Computed values

B$_5$AlP$_5$As (P3m1, #156), -1.5% uniaxial strain along [11-20] | r2SCAN meta-GGA | avg. transverse strain ε$_T$ 0.165 %